First-principles data

formula	space group	case	method	remark	highest-frequency Γ mode without LO–TO splitting [1/cm]
N$_2$O	Pnma	-	LDA	without LO-TO splitting	2364
SrCa$_2$F$_6$	P$\bar{3}$1m	-	r²SCAN	without LO-TO splitting	393
InTaSe4	P2/c	-1% uniaxial strain along [100]	GGA-PBEsol	without LO-TO splitting	225
Ta5Au	C2/m	-	PET-OMat-S (machine-learned potential)	without LO-TO splitting	179
RbMg$_4$P$_2$As	P4/mmm	-	GGA-PBEsol	without LO-TO splitting	346
La$_2$S$_2$Te	Immm	-	r²SCAN	without LO-TO splitting	263
V$_4$RhAu$_3$	I4/mmm	-	SevenNet-0 (machine-learned potential)	without LO-TO splitting	188
D022 NbAl$_3$	-	-1.6% biaxial strain in the (110) plane	MACE-MPA-0 (machine-learned potential)	without LO-TO splitting	401